DFT results

[DFT-HSE06] an O vacancy with added 2 Cl near the interface of amorphous SiO2 on amorphous InGaZnO4, 1.3 Å into the amorphous InGaZnO4 from interface 1 (remark: one site in one model; shallow levels aren't counted; includes a wider rearrangement of the stack; its depth differs with its charge): stable charge state at the VBM of amorphous InGaZnO4 = 2 e, equilibrium charge state at EF = EC in a-InGaZnO4 = 0.00 e